Calculated properties

Ba2ZrRuO6 (Fm-3m) / RPBE / density of states within about 0.2 eV of the Fermi level 0.281 states/eV per atom / spin polarisation near the Fermi level -99.53 % / largest spin moment on one atom 1.112 μB